Task: estimate the rev-vdW-DF2 result for the reaction Co(tmeda)Cl2* → Co(CH3N(CH3)CH2CHN(CH3)CH3)Cl2* + H* on Si-terminated CoSi2(111) precovered with 8.1 Cl per nm² (1.49 nm² cell, tmeda: tetramethylethylenediamine) (remark: the barrier may be far too high, as the path may not begin at the reactant's lowest pose; the surface itself rearranges).
Answer: C-H distance in the transition state (breaking bond) 1.66 Å, magnitude of the transition state's imaginary frequency (rigid slab) 753 cm-1, net Bader charge on the adsorbate in the transition state 0.20 e and zero-point correction to the forward barrier -0.17 eV